First-principles data

We ran r2SCAN on a neutral v_Ir center in B2 YIr [Pm-3m] (Ir-rich) and found that its defect formation energy without geometry optimisation is 1.11 eV and its ΔM_tot is 1.2 μ_B.
We ran r2SCAN on a neutral v_Ag center in argyrodite-type Ag7TaS6 [Pc] (site 2a at 0.44 0.14 0.94, Ag-rich) and found that its defect formation energy without geometry optimisation is 1.06 eV.
We ran r²SCAN+rVV10 on a neutral Nd vacancy in K4NdDy3Te8 [R-3m] (Nd-rich) and found that its defect formation energy without geometry optimisation is 7.70 eV.
We ran r2SCAN on a neutral v_Zn center in Zn2Si2As3P [C2] (Zn-rich) and found that its defect formation energy without geometry optimisation is 3.10 eV and its ΔM_tot is 0.0 μ_B.
When a neutral v_Nb center in Li4Ta3NbO12 [R3] (Nb-rich) is calculated with r2SCAN, the defect formation energy without geometry optimisation is 19.81 eV and the ΔM_tot is 1 μ_B.
We ran r2SCAN on a neutral v_La center in La3ScO6 [Cmc2_1] (site 8b at 0.19 0.39 0.04, La-rich) and found that its defect formation energy without geometry optimisation is 15.29 eV and its ΔM_tot is 1 μ_B.
We ran r2SCAN on a neutral v_Zr center in Zr8ON2 [C2/m] (site 4i at 0.17 0 0.73, Zr-rich) and found that its defect formation energy without geometry optimisation is 3.24 eV and its ΔM_tot is 0.0 μ_B.
When a neutral V vacancy in wolframite-type InVO4 [P2/c] (V-rich) is calculated with r2SCAN, the defect formation energy without geometry optimisation is 16.93 eV and the ΔM_tot is 1 μ_B.
We ran r²SCAN+rVV10 on a neutral v_In center in In4As3P [Pmm2] (site 1b at 0 0.5 0.02, In-rich) (remark: ends as As on In's site beside a vacancy of As) and found that its defect formation energy without geometry optimisation is 4.61 eV.
We ran r2SCAN on a neutral Pt vacancy in Pt2Al3 [P-3m1] (Pt-rich) and found that its defect formation energy without geometry optimisation is 3.54 eV and its ΔM_tot is 0.0 μ_B.
When a neutral v_Sn center in TbRhSn [P-62m] (Sn-rich) is calculated with r2SCAN, the defect formation energy without geometry optimisation is 2.74 eV and the net magnetic moment change without the 4f contribution is 0.0 μ_B.
We ran r2SCAN on a neutral v_Ge center in LaTiGe [P4/nmm] (Ge-rich) and found that its defect formation energy without geometry optimisation is 3.63 eV and its ΔM_tot is 0.1 μ_B.
When a neutral Li vacancy in Li4GeO4 [Cmcm] (site 8g at 0.15 0.27 0.25, Li-rich) is calculated with r2SCAN, the defect formation energy without geometry optimisation is 5.35 eV and the ΔM_tot is 1 μ_B.
When a neutral F vacancy in BiF5 [I4/m] (site 8h at 0.1 0.3 0, F-rich) is calculated with r²SCAN+rVV10, the defect formation energy without geometry optimisation is 2.20 eV and the ΔM_tot is 1 μ_B.
When a neutral v_C center in Y4CS [P2/m] (C-rich) is calculated with r2SCAN, the defect formation energy without geometry optimisation is 2.24 eV and the ΔM_tot is 0.6 μ_B.
When a neutral As vacancy in Sc6AsS5 [C2/m] (As-rich) is calculated with r2SCAN, the defect formation energy without geometry optimisation is 3.48 eV and the ΔM_tot is 0.0 μ_B.